Simulation summary

With r²SCAN+rVV10, we obtain for Ca/Ta co-doped tetragonal Hf$_{0.5}$Zr$_{0.5}$O$_2$ (P42/nmc) with 3.12% Ca and 6.25% Ta on the cation sites (zero pressure, one Zr$_{15}$Hf$_{14}$Ta$_2$CaO$_{64}$ SQS) (remark: the tetragonal cell is distorted, and is tetragonal only on average) a mean atomic charge of Ta from Bader analysis of 3.02 e, a mean atomic charge of Hf from Bader analysis of 2.74 e, a mean atomic charge of Zr from Bader analysis of 2.70 e, a mean atomic charge of Ca from Bader analysis of 1.59 e and a mean atomic charge of O from Bader analysis of -1.35 e.